Computed values

MoAl$_2$ (P2/m, #10) by WC → density of states within about 0.2 eV of the Fermi level 0.693 states/eV per atom
PbSr$_3$S$_4$ (P4/mmm, #123) by rSCAN → mean electron effective mass 0.23 m_e
WRuAl$_2$ (I4/mmm, #139), in the unit cell of WRuNi$_2$ by r²SCAN → resistivity from phonons at 300 K (in the basal plane) 12.02 μΩ cm, resistivity from phonons at 300 K (along c) 11.55 μΩ cm, electron-phonon coupling constant λ 0.608, electrons' mean free path at 300 K 6.205 nm
RbBe$_4$As$_3$ (P4/mmm, #123) by evGW@r²SCAN → calculated band gap 1.34 eV
MoRuIrO$_6$ (P3m1, #156), (0001)-plane biaxial strain: -0.5% by revTPSS → density of states within about 0.2 eV of the Fermi level 0.276 states/eV per atom, spin polarisation near the Fermi level -3.84 %, largest spin moment on one atom 1.644 μB
HfNi$_4$Au (F-43m, #216) by vdW-DF-C09 → volume 12.7 Å³/atom
Gd$_2$Si$_2$O$_7$ (gadolinium disilicate) (C2/m, #12), (100)-plane biaxial strain: +0.75% by r²SCAN → largest spin moment on one atom 6.923 μB, energy relative to the unstrained cell 0.854 meV/atom, mean in-plane stress, positive in tension 1.356 GPa
YSc$_2$GaN$_4$ (Cmmm, #65), (001)-plane biaxial strain: -0.8% by r²SCANh → calculated band gap 1.48 eV